| compound | symmetry | case | method | remark | result |
|---|---|---|---|---|---|
| CaCeZr₂O₇ | #74 | (100) biaxial strain, ε∥ = +3%, ε⊥ = 0 | DFT (PBE) | - | mean NN distance 2.176 Å; shortest Ce nearest-neighbour distance 2.278 Å; longest Ce–X distance (X = first-shell neighbor) 2.678 Å |
| NaC | I41/acd | +2.25% biaxial strain in the (001) plane, other dimensions held | DFT (PBE) | - | mean NN distance 1.959 Å; shortest C nearest-neighbour distance 1.265 Å; longest C–X distance (X = first-shell neighbor) 1.265 Å |
| GaAl2N3 | Cm | +3.6% biaxial strain in the (001) plane, other dimensions held | DFT (PBE) | - | mean NN distance 1.951 Å; shortest Ga nearest-neighbour distance 1.997 Å; longest Ga–X distance (X = first-shell neighbor) 2.034 Å |
| InGaSc2N4 | P3m1 | on the lattice of InGaAl2N4 | DFT (PBE) | - | mean NN distance 1.966 Å; mean Sc-site bond distance (CN = 4) 1.995 Å |
| ordered Sn₀.₅Si₀.₅O₂ | #65 | sheared by +5.4% between the [100] and [001] axes | DFT (PBE) | - | mean NN distance 1.847 Å; shortest Si nearest-neighbour distance 1.775 Å; longest Si–X distance (X = first-shell neighbor) 1.882 Å |
| HfSSe | - | sheet | DFT (PBE) | - | mean NN distance 2.593 Å; thickness excluding van der Waals radii 3.271 Å; lattice constant a 3.712 Å; unit-cell edge length b 19.26 Å; mean Hf-site bond distance (CN = 6) 2.623 Å |
| Mo₃Co | #223 | at the lattice parameters of Mo₃Ir | DFT (PBEsol) | - | mean NN distance 2.541 Å; mean Co-site bond distance (CN = 12) 2.760 Å |
| ordered Hf₀.₄Zr₀.₆O₂ | #139 | (001) biaxial strain, ε∥ = +3%, ε⊥ = 0 | DFT (PBE) | - | mean NN distance 2.249 Å; shortest Zr nearest-neighbour distance 2.256 Å; longest Zr–X distance (X = first-shell neighbor) 2.258 Å |
| Nb₆AlSiC₄ | #187 | sheared by +3% between the [11-20] and [1-100] axes | DFT (PBEsol) | - | mean NN distance 2.270 Å; shortest C nearest-neighbour distance 2.151 Å; longest C–X distance (X = first-shell neighbor) 2.238 Å |
| ordered Mg₀.₅Cd₀.₅Se₀.₅Te₀.₅ | #25 | at the lattice parameters of MgZnSeTe | DFT (PBEsol) | - | mean NN distance 2.554 Å; mean Cd-site bond distance (CN = 4) 2.639 Å |
| La₃YFe₄O₁₂ | #229 | at the lattice parameters of La₃YAl₄O₁₂ | DFT (PBEsol) | - | mean NN distance 2.028 Å; mean Fe-site bond distance (CN = 6) 1.874 Å |
| La2PbHfO6 | P4/mmm | - | DFT (r2SCAN) | doubtful | mean NN distance 2.254 Å; lattice constant c 8.598 Å; mean Hf-site bond distance (CN = 6) 2.074 Å |